Calculated properties

crystal; system; method; Ge-O Wiberg bond order (bond to the leaving group); q_IAO(central Ge) [e]; IAO charge on the leaving O [e]
the fifth intermediate in the aqueous cleavage of the Ge-O bond of GeF3-OSi(OH)3 (a cluster model of a silicate of Ge) by OH⁻; "3 further explicit waters, etchant at 1 mol/L, associative path; at this point: adduct"; ωB97M-V/SMD//B3LYP-D4; 0.30; 1.80; -0.85
the fourth transition state in the aqueous cleavage of the Ge-O bond of Ge(OH)2F-OSiH3 (a cluster model of SiGe's oxide) by OH⁻; "3 further explicit waters, etchant at 1 mol/L, associative path; at this point: Ge-O breaks"; ωB97M-V/SMD//B3LYP-D4; 0.09; 1.80; -1.04
the second transition state in the aqueous cleavage of the Ge-O bond of Ge(OH)3-OGe(OH)3 (a cluster model of GeO2) by acid hydrolysis with H3O⁺; "1 further explicit water, etchant at 1 mol/L, associative path; at this point: H transfer"; ωB97M-V/SMD//B3LYP-D4; 0.54; 1.76; -0.85